First-principles data

Q: What does rev-vdW-DF2 give for the reaction Al(N(CH3)2)(acac)* → Al(acac)* + N(CH3)2* on Al-terminated RuAl(100) (acac: acetylacetonate)?
A: The Al-N bond length in the transition state (breaking bond) is 3.47 Å, the magnitude of the TS imaginary frequency with the slab atoms held fixed is 59 cm⁻¹, the net atomic Bader charges summed over the adsorbate in the transition state is -2.52 e and the ΔZPE‡ (forward) is -0.09 eV.

Task: estimate the rev-vdW-DF2 result for the reaction Al(Me-amd)* → Al* + Me-amd* on Al-terminated θ-CuAl2(001) (Me-amd: N,N'-dimethylacetamidinate).
Answer: Al-N bond length in the transition state (breaking bond) 2.70 Å, magnitude of the TS imaginary frequency with the slab atoms held fixed 69 cm⁻¹, net atomic Bader charges summed over the adsorbate in the transition state -0.78 e and ΔZPE‡ (forward) 0.03 eV

Q: What does rev-vdW-DF2 give for the reaction Al(Me-amd)* → Al* + Me-amd* on Al/Co-terminated CoAl(110) (Me-amd: N,N'-dimethylacetamidinate) (remark: a much lower path may exist; DFT didn't follow the whole path)?
A: The Al-N bond length in the transition state (breaking bond) is 1.98 Å, the magnitude of the TS imaginary frequency with the slab atoms held fixed is 31 cm⁻¹, the net atomic Bader charges summed over the adsorbate in the transition state is 0.39 e and the ΔZPE‡ (forward) is 0.00 eV.

Task: estimate the rev-vdW-DF2 result for the reaction Al(N(CH3)2)2(Me-amd)* → Al(N(CH3)2)(Me-amd)* + N(CH3)2* on Al/Ir-terminated IrAl(110) (Me-amd: N,N'-dimethylacetamidinate).
Answer: Al-N bond length in the transition state (breaking bond) 2.97 Å, magnitude of the TS imaginary frequency with the slab atoms held fixed 69 cm⁻¹, net atomic Bader charges summed over the adsorbate in the transition state 0.06 e and ΔZPE‡ (forward) -0.11 eV

Q: What does rev-vdW-DF2 give for the reaction AlH(N(CH3)2)2* → AlH(N(CH3)2)* + N(CH3)2* on Al-terminated Al3Ti(110)?
A: The Al-N bond length in the transition state (breaking bond) is 3.07 Å, the magnitude of the TS imaginary frequency with the slab atoms held fixed is 129 cm⁻¹, the net atomic Bader charges summed over the adsorbate in the transition state is -1.59 e and the ΔZPE‡ (forward) is -0.08 eV.